Calculated properties

formula; functional; remark; ΔE_rxn (species adsorbed separately) [eV]
elementary step CH₃CH₂C(O)CHCCHCH* + O* → CH₃CH₂C(O)CHCCHC* + OH* on Ir(211); optB88-vdW//rev-vdW-DF2; not checked against measurements; 0.11